Simulation summary

diamond cubic Si [Fd-3m], interstitial C next to interstitial N, charge -1, Cs symmetry, local vibrational mode: the 3rd highest of 6 by PBEsol at r2SCAN's lattice => harmonic vibrational frequency (64-site supercell, single k-point) 782 cm^-1
alpha-alumina [R-3c, no. 167], carbon-germanium pair (C_O–Ge_Al), charge -1, C1 symmetry, local vibrational mode: the highest of 2 by HSE06 at r2SCAN's lattice (remark: its lab check passed, but had no case like this) => harmonic vibrational wavenumber 1082 cm^-1
α-cristobalite SiO2(101) with a single-silanol density of 4.9 nm⁻², band of the Si-O stretch of OH bonded to Si (mixed with the motion of the slab's own bonds; one mode per cell) at the reacting site after the step O-H* + RuCp2 → O-Ru(C5H5)* + CpH, lateral cell size 1.6 nm² by r2SCAN+rVV10 (remark: such values missed their lab check in r2SCAN+rVV10; the product may have lower forms) => ω_harm 927 cm^-1, harmonic wavenumber after deuteration (H → D) 928 cm^-1
gaseous CI3⁺, singlet, cation of: triiodomethyl radical by ωB97X-D3(BJ) => harmonic vibrational frequency of mode 1 of 6 (ascending order) 120 cm^-1, harmonic vibrational frequency of mode 2 of 6 (ascending order) 120 cm^-1, harmonic vibrational frequency of mode 3 of 6 (ascending order) 234 cm^-1, harmonic vibrational frequency of mode 4 of 6 (ascending order) 359 cm^-1, harmonic vibrational frequency of mode 5 of 6 (ascending order) 818 cm^-1, harmonic vibrational frequency of mode 6 of 6 (ascending order) 818 cm^-1
hydroxylated m-HfO2(-111) with 2.3 terminal and 2.3 bridging OH groups per nm², band of the bend of OH bonded to two Hf (the 3rd highest in wavenumber of 3 such; one mode per cell) at the reacting site after the step OH* + EtSH → SEt* + H2O, lateral cell size 1.3 nm² by r2SCAN+rVV10 (remark: such values missed their lab check in r2SCAN+rVV10; the product may have lower forms) => ω_harm 789 cm^-1, harmonic wavenumber after deuteration (H → D) 586 cm^-1
NH2/NH-terminated β-Si3N4(0001) (6.0 NH2 nm⁻², 6.0 NH nm⁻²), band of the scissor of NH2 bonded to Si (6 modes per cell) at the reacting site before the step N-MoF5* + NH3 → N-MoF4(NH2)* + HF (earlier: MoF6 binds at N-H and loses F as HF; one surface proton had also moved), lateral cell size 1.5 nm² by DFT (PBEsol) (remark: such values missed their lab check in r2SCAN+rVV10) => harmonic band position averaged over modes with intensities as weights 1463 cm^-1
wurtzite gallium nitride [P63mc, no. 186], indium-hydrogen pair (In_Ga–H_i), charge +1, Cs symmetry, local vibrational mode: the 2nd highest of 6, a bend or wag of H across its bond to N by HSE06 at r2SCAN's lattice => harmonic vibrational wavenumber 922 cm^-1
2×1-reconstructed (100) face of germanium with one hydrogen atom chemisorbed on every dimer atom, band of the rock of CH3 bonded to C (the 2nd highest in wavenumber of 4 such; 3 modes per cell) at the reacting site after the step Ge-H* + Hf(NEtMe)4 → Ge-Hf(NEtMe)3* + HNEtMe, lateral cell size 1.3 nm² by rev-vdW-DF2 (remark: the product may have lower forms) => harmonic band position averaged over modes with intensities as weights 875 cm^-1
gaseous LaBr2⁻, singlet, anion of: lanthanum dibromide by ωB97X-D3(BJ) => harmonic vibrational frequency of mode 1 of 3 (ascending order) 27 cm^-1, harmonic vibrational frequency of mode 2 of 3 (ascending order) 190 cm^-1, harmonic vibrational frequency of mode 3 of 3 (ascending order) 227 cm^-1
Co(0001), with a full layer of H in fcc hollows, band of the in-plane vibration of H bonded to three Co (the 4th highest in wavenumber of 4 such; 6 modes per cell), lateral cell size 0.8 nm² by rev-vdW-DF2 (remark: such values missed their lab check in r2SCAN+rVV10) => harmonic band position averaged over modes with intensities as weights 909 cm^-1
gaseous ZnHCl, name: chlorohydridozinc by ωB97X-D3(BJ) => harmonic vibrational frequency of mode 1 of 4 (ascending order) 430 cm^-1, harmonic vibrational frequency of mode 2 of 4 (ascending order) 450 cm^-1, harmonic vibrational frequency of mode 3 of 4 (ascending order) 450 cm^-1, harmonic vibrational frequency of mode 4 of 4 (ascending order) 2005 cm^-1
monoclinic gallium oxide, carbon-hydrogen pair (C_O–H_i), charge +3, at a 3-fold site of O, C1 but nearly Cs symmetry, local vibrational mode: the 3rd highest of 5, a bend or wag of H across its bond to C by RPBE at r2SCAN's lattice => harmonic vibrational wavenumber 1311 cm^-1
uncovered (0001) face of ruthenium, band of the O-H stretch of OH bonded to three Ru (one mode per cell) at the reacting site after the step H2O → OH* + H* (H2O dissociates at a bond to H), lateral cell size 1.0 nm² by r2SCAN+rVV10 (remark: such values missed their lab check in r2SCAN+rVV10; the product may have lower forms) => ω_harm 3760 cm^-1, Morse-estimated fundamental ν_01 3559 cm^-1, harmonic wavenumber after deuteration (H → D) 2739 cm^-1
4H-silicon carbide, silicon-hydrogen pair (Si_C–H_i), 4H polytype, charge -1, Cs symmetry, local vibrational mode: the 3rd highest of 3 by PBEsol at r2SCAN's lattice => harmonic vibrational wavenumber 1282 cm^-1
a-Si2N2O with NH2, OH and NH surface densities of 1.7, 3.4 and 3.4 nm⁻², band of the N-H stretch of NH bonded to two Si (2 modes per cell), lateral cell size 1.2 nm² by rev-vdW-DF2 (remark: such values missed their lab check in r2SCAN+rVV10; one small patch, and a learned potential made the glass) => harmonic band position averaged over modes with intensities as weights 3413 cm^-1